DFT results

BiIn2Ca in I-4m2, no. 119 by r2SCAN+rVV10 => interband ε2 (3 eV) 11, interband ε2 (5 eV) 4.4
Zn3Mg2Sc in P4/mmm, no. 123 by r2SCAN => interband ε2 (3 eV) 16, interband ε2 (5 eV) 2.6
Mo6PtGe in Pm-3 by r2SCAN => interband ε2 (0.5 eV) 105, interband ε2 (0.75 eV) 75, interband ε2 (1 eV) 74, interband ε2 (1.25 eV) 48, interband ε2 (1.5 eV) 49, interband ε2 (2 eV) 43
Mg2PdAu5 in Pbam by r2SCAN => interband ε2 (0.5 eV) 133, interband ε2 (0.75 eV) 60, interband ε2 (1 eV) 30, interband ε2 (1.25 eV) 19, interband ε2 (1.5 eV) 15, interband ε2 (2 eV) 10
Au7Cu3Pd in P3m1, no. 156 by r2SCAN => interband ε2 (3 eV) 8.2, interband ε2 (5 eV) 4.8
Zn3SrSb3 in P63/m, no. 176 by r2SCAN+rVV10 => interband ε2 (0.5 eV) 19, interband ε2 (0.75 eV) 11, interband ε2 (1 eV) 8.1, interband ε2 (1.25 eV) 9.6, interband ε2 (1.5 eV) 7.2, interband ε2 (2 eV) 3.2
BiLa5Sb4 in Immm, no. 71 by r2SCAN+rVV10 => interband ε2 (3 eV) 11, interband ε2 (5 eV) 10
CoMnZrP2 in I-4m2, no. 119 by r2SCAN => interband ε2 (3 eV) 15, interband ε2 (5 eV) 12
Cu2PrSi2 in I4/mmm, no. 139 by r2SCAN => interband ε2 (0.5 eV) 15, interband ε2 (0.75 eV) 14, interband ε2 (1 eV) 12, interband ε2 (1.25 eV) 15, interband ε2 (1.5 eV) 20, interband ε2 (2 eV) 19
Ca2Ag2Zn3 in C2/m by r2SCAN => interband ε2 (3 eV) 4.3, interband ε2 (5 eV) 3.5
SnIn2Pd8 in Immm, no. 71 by r2SCAN => interband ε2 (0.5 eV) 41, interband ε2 (0.75 eV) 29, interband ε2 (1 eV) 25, interband ε2 (1.25 eV) 26, interband ε2 (1.5 eV) 23, interband ε2 (2 eV) 18
CeCuAsH in P-3m1 by r2SCAN => interband ε2 (3 eV) 12, interband ε2 (5 eV) 7.5